Simulation summary

Task: estimate the HSE result for Rh on In's site in zinc-blende InP [F-43m].
Answer: distance between Rh and its nearest neighbor P in the 0 charge state 2.30 Å, off-center displacement of Rh (charge state 0) 0.21 Å, distance between Rh and its nearest neighbor P in the -1 charge state 2.29 Å and off-center displacement of Rh (charge state -1) 0.12 Å